formula; space group; case; method; result
LiSc2Mg2; I4/mmm; (100) biaxial strain, ε∥ = +3%, ε⊥ = 0; r²SCAN; "mean distance to the nearest neighbour 3.073 Å; shortest distance from Sc to its first shell of neighbours 3.032 Å; longest distance from Sc to its first shell of neighbours 3.563 Å"
C2H8ClNOGe; P-1; at the lattice parameters of C2H8ClNOSi; HSE06+D3(BJ); theoretical band gap 5.39 eV
Al7GaP2As6; Pm; -; HLE17; theoretical smallest direct gap 2.014 eV
L10 RhTi; -; +3% axial strain in the [001] direction; HSE06; mean Fermi velocity 5.667 10⁵ m/s